Task: estimate the transition-state theory on rev-vdW-DF2//r²SCAN+rVV10 (no better than guessing on published processes) result for the initial uptake of tricarbonyl(trimethylenemethane)ruthenium after the inhibitor trimethoxy(propyl)silane (100 Pa; a full layer wherever it stays) on bare Ru(0001) vs. hydroxylated monoclinic ZrO$_{2}$($\bar{1}$11) (4.5 bridging OH nm⁻²) (partial pressure of the precursor: 10 Pa) (remark: this method missed its lab check on sticking probabilities; first steps on ideal surfaces, not a film's selectivity; this approach missed its lab check on selectivity; uptake on Ru(0001) may be too high; uptake on ZrO2 may be too low).
Answer: log10[uptake rate on Ru(0001) / uptake rate on ZrO$_{2}$] at 150 °C 35.6, log10[uptake rate on Ru(0001) / uptake rate on ZrO$_{2}$] at 250 °C 28.6 and log10[uptake rate on Ru(0001) / uptake rate on ZrO$_{2}$] at 350 °C 23.9